Calculated properties

We ran PBEsol on Zn substituting for Al (Zn_{Al}) in nickel monoaluminide (Pm-3m) (remark: not checked against measurements) and found that its formation energy relative to the most stable Zn site in the extreme Ni-rich limit, where a native defect has zero formation energy is 0.00 eV, its formation energy relative to the most stable Zn site in the extreme Al-rich limit, where a native defect has zero formation energy is 0.27 eV and its formation energy above that of the most favorable Zn site, for chemical potentials at the middle of their allowed range is 0.00 eV. We ran RPBE on Zn substituting for Cu (Zn_{Cu}) in copper dialuminide (I4/mcm) (remark: not checked against measurements) and found that its formation energy relative to the most stable Zn site in the extreme Cu-rich limit, where a native defect has zero formation energy is 0.70 eV, its formation energy relative to the most stable Zn site in the extreme Al-rich limit, where a native defect has zero formation energy is 0.00 eV and its formation energy above that of the most favorable Zn site, for chemical potentials at the middle of their allowed range is 0.14 eV.